Calculated properties

[DFT (r2SCAN)] Co2BeB2 [P4/mbm]: volume = 7.7 Å³ per atom
[DFT (r2SCAN)] SrGd6Pd3 [P6_3mc]: formation energy = -0.46 eV per atom
[DFT (r2SCAN)] Gd3Yb3Tl2N [R3m]: largest atomic moment = 7.07 μB, magnetisation = 0.00 T, size of the spin polarisation at Fermi level = 0.0 %, lead of parallel spins over the best other order = -29 meV per magnetic atom
[r2SCAN+rVV10] Al2O2ClF [P2_1]: formation energy = -3.00 eV per atom
[r2SCAN+U] BeMnAl2O6 [P-1]: volume = 8.5 Å³ per atom
[DFT (r2SCAN)] Zr5Sb3 [P6_3/mcm]: largest atomic moment = 0.22 μB, magnetisation = 0.09 T, size of the spin polarisation at Fermi level = 23 %
[DFT (r2SCAN)] ScRe3OsSi2 [Amm2]: density = 13.12 g/cm³, cohesive energy = 6.72 eV/atom, states at Fermi level = 0.468 per eV per atom
[r2SCAN+rVV10] TcCo3P2 [Pmc2_1]: density = 8.40 g/cm³, cohesive energy = 5.27 eV/atom, states at Fermi level = 0.602 per eV per atom